- amorphous HfO₂ with 6.7 OH per 100 Å² of surface, butanal adsorbed, 1.19 nm² cell: r2SCAN+rVV10 (remark: one patch of a glass that a learned potential made) nearest-neighbour distance from the molecule's O to surface Hf 2.38 Å, total Bader charge of the adsorbed molecule 0.00 e